formula  symmetry  method  result
YAgSe₂  P4̄2₁m  DFT (PBEsol)  c13 43.85 GPa; c33 76.38 GPa; c44 30.23 GPa; νH 0.288; polycrystalline longitudinal elastic wave velocity vl 3.908 km/s; isotropic aggregate VS 2.131 km/s
BeMg₃Se₂Te₂  Pmm2  SevenNet-l3i5 (machine-learned potential)  lowest optical-branch frequency at the BZ center (negative for an imaginary mode) 45.45 cm-1
MgSnS₃  C2/c  DFT (PBEsol)  conduction-band effective mass 0.21 m_e
Sc₄Ge₂N  I4/mmm  PBEsol+SOC  density of states within about 0.2 eV of the Fermi energy 0.861 states/eV per atom